Computed values

crystal, space group, case, theory, remark, result
monoclinic HfO2, P21/c, "interstitial Co, net spin moment: 0 μB for charge -1, 1 μB for charge -2", HISS, one charge is never the lowest (negative U), configuration coordinate displacement ΔQ for the -1/-2 transition 7.26 amu^½ Å; largest atomic displacement between the -1 and -2 charge states 0.92 angstrom
c-Si, -, "substitutional In adjacent to substitutional Au, net spin moment: 2 μB for charge 0, 1 μB for charge -1", DD-r²SCAN, the spin is unsure, configuration coordinate displacement ΔQ for the 0/-1 transition 2.31 amu^½ Å; largest atomic displacement between the 0 and -1 charge states 0.12 angstrom
4H-SiC, P63mc, "interstitial Mo, net spin 2 μB at charge +2 and 1 μB at charge +1", HISS, the spin is unsure, configuration coordinate displacement ΔQ for the +2/+1 transition 0.65 amu^½ Å; largest atomic displacement between the +2 and +1 charge states 0.05 angstrom
β-Si3N4, P63/m, "interstitial Ti, net spin 3 μB at charge +1 and 2 μB at charge 0", r2SCAN meta-GGA, one charge is never the lowest (negative U), configuration coordinate displacement ΔQ for the +1/0 transition 1.10 amu^½ Å; largest atomic displacement between the +1 and 0 charge states 0.10 angstrom
alpha-quartz SiO2, P3221, "interstitial Ag, net spin moment: 1 μB for charge +2, 0 μB for charge +1", DD-r²SCAN, -, configuration coordinate displacement ΔQ for the +2/+1 transition 2.81 amu^½ Å; largest atomic displacement between the +2 and +1 charge states 0.20 angstrom